Calculated properties

MACE-MPA-0 (machine-learned potential) gives intermetallic MnNiCu [I4mm, #107] (remark: doubtful: the cell is unstable against strain in DFT) an elastic stiffness constant C$_{44}$ of 95.09 GPa and an isotropic Poisson ratio (VRH) of 0.385.
WC gives Ti2P [P-62m] a calculated E$_{gap}$ of 0.0 eV.
vdW-DF-C09 predicts that C1 N1 Nb4 [P$\bar{3}$m1, #164] has an average DOS within approximately ±0.2 eV of the Fermi level of 0.408 states/eV per atom.
DFT-PBEsol predicts that HgP2 [I4122] has a softest optical mode frequency at q = 0 (negative if unstable) of 21.02 cm-1.
DFT-PBEsol gives NaLuRuH$_6$ (sodium lutetium ruthenium hydride) [F$\bar{4}$3m, #216] a compression modulus of 75 GPa.
DFT-PBEsol gives C1 N3 V4 [P2/m, #10] an electrical resistivity at 300 K of 27 uOhm cm.
DFT-r2SCAN predicts that K4 Pb2 S2 Se1 Te1 [Pm, #6] has an electron effective mass m* of 0.43 mₑ.
SevenNet-0 (machine-learned potential) predicts that Mg5 Se2 Te3 [I$\bar{4}$m2, #119] (-0.8% uniaxial strain along [001]) has an atomic volume of 31 Å^3/atom.
r²SCAN+D3(BJ) predicts that Bi$_2$ScAlO$_6$ (bismuth scandium aluminum oxide) [R3, #146] (+1.5% biaxial strain in the (0001) plane, other dimensions held) (remark: without LO-TO splitting) has a highest-frequency Γ mode without LO–TO splitting of 701 cm-1.
PET-OMat-S (machine-learned potential) predicts that HfZr5Al3N3 [Cm] has a compression modulus of 131 GPa.
DFT (LDA) gives TiHf$_2$NbC$_4$ (titanium hafnium niobium carbide) [Pmm2, #25] an E$_f$ of -0.9 eV/atom.
MACE-MPA-0 (machine-learned potential) predicts that Ge1 S1 Sc1 [P4/nmm, #129] has a VRH shear modulus G of 56.87 GPa, a VRH Young's modulus of 138.0 GPa, an elastic stiffness constant C$_{11}$ of 178.8 GPa, an elastic stiffness constant C$_{12}$ of 63.85 GPa, an elastic stiffness constant C$_{13}$ of 28.41 GPa and an elastic stiffness constant C$_{33}$ of 136.8 GPa.
PET-OMat-S (machine-learned potential) gives intermetallic ScZrRuPt [F$\bar{4}$3m, #216] (+1% biaxial strain in the (001) plane) an atomic volume of 18 Å^3/atom.
DFT-r2SCAN gives NaTiSe$_2$ (sodium titanium selenide) [I$\bar{4}$m2, #119] an atomic volume of 25 Å^3/atom.
DFT-PBEsol gives Nd$_2$AuZnSi$_2$ (neodymium gold zinc silicide) [P$\bar{6}$m2, #187] (at 6 GPa) a net magnetic moment μ of 1.2 μB per atom.
DFT-r2SCAN predicts that luzonite-type InGa$_3$P$_4$ has a D$_{calc}$ of 4.318 g/cm3, an avg. NN distance r$_{NN}$ of 2.394 angstrom, a cell parameter a of 5.564 angstrom and an avg. NN distance at the P site (4 neighbors) of 2.411 angstrom.